DFT results

| Crystal | Symmetry | Method | Formation energy [eV/atom] |
|---|---|---|---|
| SrLa | R-3m | GGA-PBEsol | 0.2 |
| Ni2PI | Pmn21 | SevenNet-l3i5 (machine-learned potential) | -0.2 |